First-principles data

hybrid DFT (HSE06) gives In2TeS4(100) in I4/m (film 14.5 angstroms in thickness) an electron affinity χ of 4.36 eV.
HSEsol predicts that Se substituting for Te in a sheet of ZrTeHI (1 in 9) (remark: doubtful) has an electron affinity χ of 2.55 eV.
DFT (r2SCAN) predicts that Au2Ca2PSb(11-20) in P3m1 (film 8.9 angstroms in thickness) has an electron affinity χ of 3.11 eV.
hybrid DFT (HSE06) predicts that CdCu2GeSTe3(010) in Cm (film 8.4 angstroms in thickness) has an electron affinity χ of 3.99 eV.
HSE12s predicts that RaS2(010) in C2/c (film 9.6 angstroms in thickness) has an electron affinity χ of 2.13 eV.
DFT (LDA) predicts that Ag2Cr2SbS6(010) in C2/m (film 5.4 angstroms in thickness) has an electron affinity χ of 5.22 eV.
hybrid DFT (HSE06) gives Al3BNP3(010) in Cm (film 7.0 angstroms in thickness) an electron affinity χ of 3.95 eV.
hybrid DFT (HSE06) predicts that the (11-20) surface of Pb5Se2Te3 in R-3m (6.7 Å film) has an electron affinity χ of 4.14 eV.
DFT (PBEsol) predicts that AcCsSSe(11-20) in R3m (film 8.9 angstroms in thickness) has an electron affinity χ of 1.81 eV.
SG4 predicts that ordered Cd0.5Hg0.5S(10-10) in R-3m (film 5.9 angstroms in thickness) has an electron affinity χ of 3.96 eV.
DFT (r2SCAN) gives neutral antisite aluminum on the sodium sublattice in a sheet of AlNaP2Se6 (supercell of 40 atoms) an electron affinity χ of 4.13 eV.
MS1 predicts that Al3GaAs2Sb2(11-20) in P3m1 (film 10.4 angstroms in thickness) has an electron affinity χ of 3.83 eV.
DFT (r2SCAN) predicts that AgYS2(100) in P2/m (film 13.0 angstroms in thickness) has an electron affinity χ of 2.79 eV.
DFT (r2SCAN) predicts that the (100) facet of TeO2 (tellurium(IV) oxide) in Fdd2 (film 9.7 angstroms in thickness) has an electron affinity χ of 3.55 eV.
DFT (r2SCAN) predicts that NpLi2Na2O5(010) in Cm (film 6.7 angstroms in thickness) has an electron affinity χ of 2.44 eV.
DFT (PBEsol) predicts that Hg3CdSe2Te2(11-20) in R3m (film 6.7 angstroms in thickness) has an electron affinity χ of 4.27 eV.
HSE06+D3 predicts that a free-standing 2D crystal of MgTe (magnesium telluride) in R-3m (3-layer stack) has an electron affinity χ of 2.99 eV.
DFT (LDA) gives LaOH(110) in F-43m (film 7.9 angstroms in thickness) an electron affinity χ of 1.63 eV.
hybrid DFT (HSE06) gives the (100) surface of Ca4BiTe2I in I4/mmm (6.3 Å film) an electron affinity χ of 2.46 eV.
hybrid DFT (HSE06) predicts that Zn2Hg2MgSe5(100) in I-4m2 (film 6.2 angstroms in thickness) has an electron affinity χ of 3.93 eV.
hybrid DFT (HSE06) gives Zn2CdO3(010) in Cc (film 10.1 angstroms in thickness) an electron affinity χ of 4.25 eV.
DFT (r2SCAN) gives the (110) surface of B2CS in I-42d (5.8 Å film) an electron affinity χ of 4.08 eV.
rev-vdW-DF2 gives a sheet of alpha-SnO in P4/nmm (1 layer) an electron affinity χ of 2.57 eV. Experimentally, SnO (P4/nmm) has an electron affinity of 3.8 eV (printed film about 4 nm thick, UPS).
optB88-vdW predicts that Hf2CN4(11-20) in P-3m1 (film 3.5 angstroms in thickness) has an electron affinity χ of 3.51 eV.